First-principles data

Au(111) on Al2O3(100) (β-gallia structure)
functional: r²SCAN+rVV10
remark: this method failed a lab check: a work of adhesion's change between two substrates
work of separation: 0.530 J/m²
work of adhesion (at most twice the metal's surface energy): 0.530 J/m²
contact angle: 125 degrees
measured: Au on Al2O3: work of adhesion 0.53 J/m² (polycrystal, solid metal, sintered at 1000 C in air)